r2SCAN+rVV10 run on hydroxylated m-HfO2(-111) surface (OH coverage: 2.3 nm⁻² terminal, 2.3 nm⁻² bridging), band of the bend of OH bonded to two Hf (the higher in wavenumber of 2 such; one mode per cell) at the reacting site before the step Mo(CO)6 → Mo(CO)5* + CO, A_cell = 1.3 nm² (remark: such values missed their lab check in r2SCAN+rVV10) finished: band position (harmonic approximation) = 1088 cm-1, ω_harm (D in place of H) = 789 cm-1
r2SCAN+rVV10 run on unpassivated Si(100) reconstructed into asymmetric dimers with p(2×2) periodicity, band of the twist of CH2 bonded to C and N (mixed with the wag of CH2 bonded to C and N; 4 modes per cell) at the reacting site after the step Hf(NEtMe)4 → Hf(NEtMe)3* + NEtMe*, A_cell = 1.2 nm² (remark: the product may have lower forms) finished: intensity-weighted band centre (harmonic) = 1327 cm-1
HSE06 at r2SCAN's lattice run on α-quartz SiO2, H(i)-As(Si) complex, charge 0, C1 symmetry, local vibrational mode: the highest of 4, mainly a stretch of O-H finished: harmonic wavenumber ν̃ = 3643 cm-1
rev-vdW-DF2 run on β-Si3N4(0001) surface terminated with 6.0 NH2 and 6.0 NH per nm², band of the rock of NH2 bonded to Si (7 modes per cell) at the reacting site before the step N-H* + MoF6 → N-MoF5* + HF, A_cell = 1.5 nm² (remark: such values missed their lab check in r2SCAN+rVV10) finished: intensity-weighted band centre (harmonic) = 859 cm-1
HSE06 at r2SCAN's lattice run on alpha-Al2O3 (R-3c), N on O's site next to interstitial H, charge +1, C1 symmetry, local vibrational mode: the highest of 2, mainly a stretch of N-H finished: harmonic wavenumber ν̃ = 3330 cm-1